[HSE12] Au3Ga2Al, slab cut parallel to the (001) plane, film thickness ca. 10 Å, Miller indices {001} referred to the underlying tetragonal lattice: work function = 3.99 eV
[vdW-DF-cx] Hf3NbAl2 (10-10) (P-3m1), film 8.3 angstroms in thickness: work function = 3.54 eV